Calculated properties

[DFT-r2SCAN] NiTi2 (P-3m1): density of states within about 0.2 eV of the Fermi level = 1.006 states/eV per atom, mean Fermi velocity = 3.114 10⁵ m/s
[AM05] hcp Os: density of states within about 0.2 eV of the Fermi level = 0.571 states/eV per atom, mean Fermi velocity = 7.982 10⁵ m/s
[optB88-vdW] TaTiMo2 (P2/m): density of states within about 0.2 eV of the Fermi level = 1.169 states/eV per atom, mean Fermi velocity = 3.895 10⁵ m/s
[r²SCAN+SOC] TiMo2Pt (P42/mmc): density of states within about 0.2 eV of the Fermi level = 1.192 states/eV per atom
[DFT-r2SCAN] Hf2Au (I4/mmm), +1.6% biaxial strain in the (001) plane: density of states within about 0.2 eV of the Fermi level = 0.355 states/eV per atom, mean Fermi velocity = 4.838 10⁵ m/s, Drude plasma energy (mean over directions) = 3.637 eV, Drude plasma energy (in the basal plane) = 3.914 eV, Drude plasma energy (along c) = 3.009 eV, resistivity times mean free path, ρλ (mean over directions) = 22.91 10⁻¹⁶ Ω m²
[DFT-PBE] hcp Ag (P63/mmc), -0.5% biaxial strain in the (0001) plane: density of states within about 0.2 eV of the Fermi level = 0.293 states/eV per atom, mean Fermi velocity = 13.12 10⁵ m/s, Drude plasma energy (mean over directions) = 8.911 eV, Drude plasma energy (in the basal plane) = 8.909 eV, Drude plasma energy (along c) = 8.914 eV, resistivity times mean free path, ρλ (mean over directions) = 8.605 10⁻¹⁶ Ω m²; vs experiment: unstrained Ag (Fm-3m): plasma energy 9.02 eV (Drude fit to optical data), plasma energy 9.12 eV (Drude model), plasma energy 9 eV (approximate, Drude plasma energy)
[PW91+SOC] cubic Laves phase SrPt2: density of states within about 0.2 eV of the Fermi level = 0.663 states/eV per atom
[LAK] SrCu2Ge2 (I4/mmm): density of states within about 0.2 eV of the Fermi level = 0.306 states/eV per atom